DFT results

Within LAK with a full core hole on r2SCAN geometries, an O atom (neighbours Ga at 1.86 Å (which has 4 O), Ga at 2.03 Å (5 O), Ga at 2.13 Å (5 O), Ga at 2.17 Å (5 O)) in amorphous In-Ga-O with In:Ga = 1:5 (defect-free quenched configuration #1, spectral broadening 1 eV, measured ZnO peak used as the energy calibration standard) (remark: such values missed their lab check; a learned potential made the glass) is found to have an oxygen K-edge XAS onset (0.25 Mb cross-section threshold) of 532.75 eV, an O K-edge XAS centroid (528–548 eV) of 538.70 eV, a photon energy of the 1st of 4 absorption maxima at the oxygen K edge of 534.5 eV, an O K-edge XAS peak position (peak 2 of 4) of 538.3 eV, an O K-edge XANES peak position (peak 3 of 4) of 540.8 eV and an oxygen K-edge absorption peak energy (4th of 4 peaks) of 545.8 eV. the metathesis reaction Co(CH2CHCH2)(CO)3 + SiCl4 → CoCl(CO)3 + SiCl3CH2CHCH2 in the gas phase was studied in PBE0-D3(BJ)//ωB97X-D3(BJ) (remark: not checked against measurements), where its enthalpy of the activated complex at 298 K relative to the separated-reactant asymptote (triplet route, elementary step 1 of 2) equals 135.2 kJ/mol. Within r2SCAN+rVV10 on rev-vdW-DF2 geometries, an ordered monolayer of the thiol C10H5F17S (R-SH → RS* + ½ H2, R = 1H,1H,2H,2H-perfluorodecyl) on Pd(111) (clean surface) (molecules packed at 3.05 per nm², 1 to a cell) (remark: this kind of calculation missed its lab check; r2SCAN+rVV10's magnetism here may be an artefact; such changes were mostly too negative) is found to have a work function difference (coated minus uncoated) of 0.12 eV. An O atom (bonded to 1 Ga and 2 Zn; 2.89 Å from the defect) at interstitial H (charge -1; as H on metal; nearest metals Zn at 1.6 Å, Zn at 1.6 Å, Ga at 2.7 Å, Ga at 3.0 Å and Ga at 3.4 Å) in amorphous Ga-Zn oxide (Ga:Zn = 1:1) was studied in DFT (r2SCAN) (remark: such values missed their lab check; a learned potential made the glass; usually not the lowest form at this charge; includes a lasting rearrangement of the glass), where its nuclear quadrupole coupling constant C_Q of ¹⁷O equals 5.03 MHz and its EFG tensor asymmetry equals 0.50.